Calculated properties

Task: estimate the r2SCAN ΔSCF on r2SCAN+rVV10 geometries result for a C atom (in C2H5; bonded to 3 H and C; one of 2 alike) of reacted GaEt3 (split into C2H5Ga (on Pd) and 2 × C2H5 (on Pd)) on bare Pd(111) (coverage 0.95 per nm²) (remark: its lab check passed, but had no case like this; other products may be lower).
Answer: BE(C 1s) relative to the Fermi edge with single-line experimental calibration 283.97 eV

Q: What does DD-r2SCAN give for the complex formed by an Al-for-Hf substitution and a W-for-Hf substitution in monoclinic HfO₂ (most favourable atomic arrangement for each defect charge) (remark: not checked against measurements)?
A: The defect relaxation volume for q = 0 is -9.0 Å3.

Task: estimate the binary-encounter-Bethe (BEB) theory on G0W0 levels//ωB97X-D3(BJ) result for gaseous Ga(MeCp)Me2 (name: dimethyl(methylcyclopentadienyl)gallium) (remark: not checked against measurements).
Answer: total electron-impact ionization cross section at 70 eV 25.3 Å², total electron-impact ionization cross section at 100 eV 24.4 Å², total electron-impact ionization cross section at 200 eV 19.3 Å², total electron-impact ionization cross section at 500 eV 11.5 Å² and total electron-impact ionization cross section at 1000 eV 7.03 Å²

Q: What does DD-r2SCAN give for Na on Al's site in α-Al2O3 (R-3c) (net spin 2 μB at charge +2 and 3 μB at charge +1, in a metastable form at charge +1) (remark: the spin is unsure; a lower electronic state was found; such values missed their lab check)?
A: The E_em for electron capture at q = +2 (vertical, if radiative) is 3.62 eV and the vertical photoionisation energy for hole release from charge state +2 is 6.53 eV.

Q: What does PBE0-D3(BJ)//ωB97X-D3(BJ) give for the reactant complex of the gas-phase insertion BCl3 + GeH2 → BCl2GeH2Cl (singlet) (remark: not checked against measurements)?
A: The H_rel (298 K, separated reactants as zero) is -86.6 kJ/mol.

Task: estimate the HSE result for a Sc-for-Y substitution in cubic Y₂O₃ (Ia-3) (charge +1, spin 1/2, on the Y site with 6 O at a mean 2.28 Å, about C1 symmetry, nucleus: Y with 6 O at 2.16 to 2.64 Å, 2.64 Å from the atom with the most spin).
Answer: spin-up minus spin-down electron count in the atom's Voronoi cell -0.001 electrons, s contribution to the site's PAW-sphere spin magnetisation -0.002 electrons, N_p↑ − N_p↓ in the atom's PAW sphere 0.003 electrons, d contribution to the site's PAW-sphere spin magnetisation -0.005 electrons and f-electron spin density integrated over the atomic PAW sphere 0.004 electrons

Q: What does PBEsol on HSE06 geometries give for the complex formed by a Fe-for-Ga substitution and a S-for-N substitution in wurtzite GaN (charge +1, spin 5/2, about C3v symmetry, nucleus: S with 3 Ga at 2.26 Å and 1 Fe at 2.29 Å, part of the defect, 2.29 Å from the atom with the most spin) (remark: the isotropic part lacks core polarization)?
A: The A_iso(³³S) is 12.0 MHz and the ³³S axial hyperfine coupling constant b (where A∥ = a + 2b) is 2.05 MHz.

Task: estimate the optB88-vdW//rev-vdW-DF2 result for the reaction SiC(CH3)(CHC(CH3)(O))(O)* → acac* + Si* on Rh(100) (acac: acetylacetonate) (remark: not checked against measurements).
Answer: reaction energy at infinite separation of the adsorbed species -1.47 eV